- gaseous GaCl2(SMe), name: dichloro(methanethiolato)gallium: G0W0@ωB97X-D3(BJ)//ωB97X-D3(BJ) (remark: not checked against measurements) vertical ionization energy from occupied level 2 (counted from the HOMO, degenerate levels as one) 11.1 eV, vertical ionization energy from occupied level 3 (counted from the HOMO, degenerate levels as one) 11.9 eV, vertical ionization energy from occupied level 4 (counted from the HOMO, degenerate levels as one) 12.4 eV, vertical ionization energy from occupied level 5 (counted from the HOMO, degenerate levels as one) 12.5 eV, vertical ionization energy from occupied level 6 (counted from the HOMO, degenerate levels as one) 13.0 eV, vertical ionization energy from occupied level 7 (counted from the HOMO, degenerate levels as one) 13.7 eV
- gaseous [LiBr]2, name: lithium bromide dimer: G0W0@ωB97X-D3(BJ)//ωB97X-D3(BJ) (remark: not checked against measurements) vertical ionization energy from occupied level 2 (counted from the HOMO, degenerate levels as one) 10.4 eV, vertical ionization energy from occupied level 3 (counted from the HOMO, degenerate levels as one) 10.5 eV, vertical ionization energy from occupied level 4 (counted from the HOMO, degenerate levels as one) 10.7 eV, vertical ionization energy from occupied level 5 (counted from the HOMO, degenerate levels as one) 11.5 eV, vertical ionization energy from occupied level 6 (counted from the HOMO, degenerate levels as one) 22.8 eV
- gaseous Zn(OH)(hfac), name: (hexafluoroacetylacetonato)(hydroxo)zinc: G0W0@ωB97X-D3(BJ)//ωB97X-D3(BJ) (remark: not checked against measurements) vertical ionization energy from occupied level 2 (counted from the HOMO, degenerate levels as one) 11.1 eV, vertical ionization energy from occupied level 3 (counted from the HOMO, degenerate levels as one) 11.4 eV, vertical ionization energy from occupied level 4 (counted from the HOMO, degenerate levels as one) 11.8 eV, vertical ionization energy from occupied level 5 (counted from the HOMO, degenerate levels as one) 13.1 eV, vertical ionization energy from occupied level 6 (counted from the HOMO, degenerate levels as one) 14.6 eV, vertical ionization energy from occupied level 7 (counted from the HOMO, degenerate levels as one) 14.9 eV
- gaseous [MgF2]2, name: magnesium difluoride dimer: G0W0@ωB97X-D3(BJ)//ωB97X-D3(BJ) (remark: not checked against measurements) vertical ionization energy from occupied level 2 (counted from the HOMO, degenerate levels as one) 14.2 eV, vertical ionization energy from occupied level 3 (counted from the HOMO, degenerate levels as one) 15.9 eV, vertical ionization energy from occupied level 4 (counted from the HOMO, degenerate levels as one) 16.6 eV, vertical ionization energy from occupied level 5 (counted from the HOMO, degenerate levels as one) 17.0 eV, vertical ionization energy from occupied level 6 (counted from the HOMO, degenerate levels as one) 17.5 eV, vertical ionization energy from occupied level 7 (counted from the HOMO, degenerate levels as one) 34.5 eV
- gaseous SnF3(OH), name: trifluoro(hydroxo)tin: G0W0@ωB97X-D3(BJ)//ωB97X-D3(BJ) (remark: not checked against measurements) vertical ionization energy from occupied level 2 (counted from the HOMO, degenerate levels as one) 14.2 eV, vertical ionization energy from occupied level 3 (counted from the HOMO, degenerate levels as one) 15.5 eV, vertical ionization energy from occupied level 4 (counted from the HOMO, degenerate levels as one) 16.0 eV, vertical ionization energy from occupied level 5 (counted from the HOMO, degenerate levels as one) 16.7 eV, vertical ionization energy from occupied level 6 (counted from the HOMO, degenerate levels as one) 17.9 eV, vertical ionization energy from occupied level 7 (counted from the HOMO, degenerate levels as one) 19.6 eV
- gaseous ZnF(acac), name: (acetylacetonato)fluorozinc: G0W0@ωB97X-D3(BJ)//ωB97X-D3(BJ) (remark: not checked against measurements) vertical ionization energy from occupied level 2 (counted from the HOMO, degenerate levels as one) 10.4 eV, vertical ionization energy from occupied level 3 (counted from the HOMO, degenerate levels as one) 12.1 eV, vertical ionization energy from occupied level 4 (counted from the HOMO, degenerate levels as one) 12.6 eV, vertical ionization energy from occupied level 5 (counted from the HOMO, degenerate levels as one) 13.0 eV, vertical ionization energy from occupied level 6 (counted from the HOMO, degenerate levels as one) 13.0 eV, vertical ionization energy from occupied level 7 (counted from the HOMO, degenerate levels as one) 13.6 eV
- gaseous SnF(OH), name: fluoro(hydroxo)tin: G0W0@ωB97X-D3(BJ)//ωB97X-D3(BJ) (remark: not checked against measurements) vertical ionization energy from occupied level 2 (counted from the HOMO, degenerate levels as one) 11.7 eV, vertical ionization energy from occupied level 3 (counted from the HOMO, degenerate levels as one) 12.6 eV, vertical ionization energy from occupied level 4 (counted from the HOMO, degenerate levels as one) 13.9 eV, vertical ionization energy from occupied level 5 (counted from the HOMO, degenerate levels as one) 15.5 eV, vertical ionization energy from occupied level 6 (counted from the HOMO, degenerate levels as one) 17.3 eV, vertical ionization energy from occupied level 7 (counted from the HOMO, degenerate levels as one) 30.2 eV
- gaseous AlMe2(SMe), name: (methanethiolato)dimethylaluminium: G0W0@ωB97X-D3(BJ)//ωB97X-D3(BJ) (remark: not checked against measurements) vertical ionization energy from occupied level 2 (counted from the HOMO, degenerate levels as one) 10.0 eV, vertical ionization energy from occupied level 3 (counted from the HOMO, degenerate levels as one) 10.4 eV, vertical ionization energy from occupied level 4 (counted from the HOMO, degenerate levels as one) 12.2 eV, vertical ionization energy from occupied level 5 (counted from the HOMO, degenerate levels as one) 13.4 eV, vertical ionization energy from occupied level 6 (counted from the HOMO, degenerate levels as one) 13.9 eV, vertical ionization energy from occupied level 7 (counted from the HOMO, degenerate levels as one) 15.0 eV
- gaseous Sn(hmds)(OH), name: (bis(trimethylsilyl)amido)(hydroxo)tin: G0W0@ωB97X-D3(BJ)//ωB97X-D3(BJ) (remark: not checked against measurements) vertical ionization energy from occupied level 2 (counted from the HOMO, degenerate levels as one) 9.1 eV, vertical ionization energy from occupied level 3 (counted from the HOMO, degenerate levels as one) 10.5 eV, vertical ionization energy from occupied level 4 (counted from the HOMO, degenerate levels as one) 10.6 eV, vertical ionization energy from occupied level 5 (counted from the HOMO, degenerate levels as one) 11.0 eV, vertical ionization energy from occupied level 6 (counted from the HOMO, degenerate levels as one) 11.4 eV, vertical ionization energy from occupied level 7 (counted from the HOMO, degenerate levels as one) 11.6 eV
- gaseous [InBr3]2, name: indium tribromide dimer: G0W0@ωB97X-D3(BJ)//ωB97X-D3(BJ) (remark: not checked against measurements) vertical ionization energy from occupied level 2 (counted from the HOMO, degenerate levels as one) 11.2 eV, vertical ionization energy from occupied level 3 (counted from the HOMO, degenerate levels as one) 11.4 eV, vertical ionization energy from occupied level 4 (counted from the HOMO, degenerate levels as one) 12.1 eV, vertical ionization energy from occupied level 5 (counted from the HOMO, degenerate levels as one) 12.2 eV, vertical ionization energy from occupied level 6 (counted from the HOMO, degenerate levels as one) 12.9 eV, vertical ionization energy from occupied level 7 (counted from the HOMO, degenerate levels as one) 13.0 eV
- gaseous InCl(NH3), name: amminechloroindium: G0W0@ωB97X-D3(BJ)//ωB97X-D3(BJ) (remark: not checked against measurements) vertical ionization energy from occupied level 2 (counted from the HOMO, degenerate levels as one) 10.3 eV, vertical ionization energy from occupied level 3 (counted from the HOMO, degenerate levels as one) 11.4 eV, vertical ionization energy from occupied level 4 (counted from the HOMO, degenerate levels as one) 13.2 eV, vertical ionization energy from occupied level 5 (counted from the HOMO, degenerate levels as one) 17.5 eV, vertical ionization energy from occupied level 6 (counted from the HOMO, degenerate levels as one) 22.9 eV, vertical ionization energy from occupied level 7 (counted from the HOMO, degenerate levels as one) 23.9 eV
- gaseous GaF3(CO), name: carbonyltrifluorogallium: G0W0@ωB97X-D3(BJ)//ωB97X-D3(BJ) (remark: not checked against measurements) vertical ionization energy from occupied level 2 (counted from the HOMO, degenerate levels as one) 14.7 eV, vertical ionization energy from occupied level 3 (counted from the HOMO, degenerate levels as one) 15.8 eV, vertical ionization energy from occupied level 4 (counted from the HOMO, degenerate levels as one) 16.6 eV, vertical ionization energy from occupied level 5 (counted from the HOMO, degenerate levels as one) 18.6 eV, vertical ionization energy from occupied level 6 (counted from the HOMO, degenerate levels as one) 19.0 eV, vertical ionization energy from occupied level 7 (counted from the HOMO, degenerate levels as one) 21.8 eV
- gaseous ZnClI, name: chloroiodozinc: G0W0@ωB97X-D3(BJ)//ωB97X-D3(BJ) (remark: not checked against measurements) vertical ionization energy from occupied level 2 (counted from the HOMO, degenerate levels as one) 11.9 eV, vertical ionization energy from occupied level 3 (counted from the HOMO, degenerate levels as one) 11.9 eV, vertical ionization energy from occupied level 4 (counted from the HOMO, degenerate levels as one) 13.5 eV, vertical ionization energy from occupied level 5 (counted from the HOMO, degenerate levels as one) 18.5 eV, vertical ionization energy from occupied level 6 (counted from the HOMO, degenerate levels as one) 18.7 eV, vertical ionization energy from occupied level 7 (counted from the HOMO, degenerate levels as one) 21.4 eV
- gaseous MgI2, name: magnesium diiodide: G0W0@ωB97X-D3(BJ)//ωB97X-D3(BJ) (remark: not checked against measurements) vertical ionization energy from occupied level 2 (counted from the HOMO, degenerate levels as one) 10.9 eV, vertical ionization energy from occupied level 3 (counted from the HOMO, degenerate levels as one) 11.8 eV, vertical ionization energy from occupied level 4 (counted from the HOMO, degenerate levels as one) 20.8 eV
- gaseous Te(CF3)Cl, name: chloro(trifluoromethyl)tellurium: G0W0@ωB97X-D3(BJ)//ωB97X-D3(BJ) (remark: not checked against measurements) vertical ionization energy from occupied level 2 (counted from the HOMO, degenerate levels as one) 11.6 eV, vertical ionization energy from occupied level 3 (counted from the HOMO, degenerate levels as one) 12.7 eV, vertical ionization energy from occupied level 4 (counted from the HOMO, degenerate levels as one) 13.0 eV, vertical ionization energy from occupied level 5 (counted from the HOMO, degenerate levels as one) 13.7 eV, vertical ionization energy from occupied level 6 (counted from the HOMO, degenerate levels as one) 15.5 eV, vertical ionization energy from occupied level 7 (counted from the HOMO, degenerate levels as one) 16.1 eV